Computed values

crystal; space group; functional; remark; result
BeMg4Te5; I-4, tetragonal; PET-MAD-S 1.6 (machine-learned potential); -; "shear modulus (Hill average) 16.01 GPa; Young's modulus (Hill average) 42.17 GPa; elastic constant C11 56.01 GPa; elastic constant C12 26.81 GPa; elastic constant C13 31.98 GPa; elastic constant C33 51.45 GPa"
HgMoF6; R-3; PET-OMat-S (machine-learned potential); doubtful: it relaxed to a cell whose proportions differ from the given one's by over 8%; volume 24.9 Å³ per atom